Compound; Space group; System; Theory; Remark; Net magnetic moment [μB per atom]
CoCu8; I4/mmm; on the lattice of CoNi8; DFT-HSE06; -; 0.21
trigonal CaMn2As2; P-3m1, No. 164; biaxial ε∥ = +1%, (0001) plane; r2SCAN+SOC; not the ground state; 1.97